CsCl-type PdCu, Si replacing Cu (SiCu), Si doping level: 25% | PBEsol | density of states N(E) averaged over approximately EF ± 0.4 eV 0.385 states/eV per atom
CsCl-type TiRu, Ag replacing Ti (AgTi), site fraction 1/16 | SevenNet-0 (machine-learned potential) | substitution energy E_sub 2.04 eV
Rb₂NaYCl₆ (Fm-3m) | r2SCAN | longitudinal sound velocity vl (polycrystalline) 3.779 km/s | transverse acoustic velocity vT in polycrystalline form 2.124 km/s | Debye temperature derived from elastic moduli 226.7 K
Nb6MoSn (Pm-3) | HSEsol | density of states N(E) averaged over approximately EF ± 0.4 eV 0.557 states/eV per atom
Ca2RhPt3Si4 (P-4m2), neutral Pt vacancy (4-fold site), 40-atom cell, from the pure elements | r²SCAN+SOC (remark: doubtful: it includes the strain energy of another functional's geometry) | formation energy E_f 2.97 eV
SnGeO₃ (R-3), 2D sheet, 1L nanosheet | r2SCAN | mh* (harmonic average over directions) 1.338 m_0
CsKHf₂Te₄ (Pm) | PET-OMat-S (machine-learned potential) | atomic volume 33.4 Å³ per atom
IrCu₃ (P6₃/mmc), (10-10) facet, 9.0 Å slab | optB88-vdW | density of states N(E) averaged over approximately EF ± 0.2 eV 0.913 states/eV per atom